Simulation summary

Formula  System  Method  Remark  Energy of the substitutional Mg above the most stable state of Mg there [eV]
lateral Mg diffusion within the coincidence-lattice interface of Ir(111) on Ti-terminated TiN(111)  matched at 16:13 surface cells, rotated by 13.9°, TiN strained by 0.8% and 0.8%  GGA-PBEsol  the same calculation in r2SCAN missed its lab check; an idealized interface  0.00